DFT results

[r²SCAN+rVV10] SiH₂Cl₂/IrO₂(110), clean surface, coverage 0.83 per nm², intact (remark: the thin slab distorts; at best metastable, as a reacted form is lower in r2SCAN+rVV10): shortest interfacial Cl-Ir bond, adsorbate Cl to substrate Ir = 2.43 Å, largest Si-Cl bond length change, adsorbed minus free molecule = 0.053 Å, largest Si-H bond length change, adsorbed minus free molecule = -0.016 Å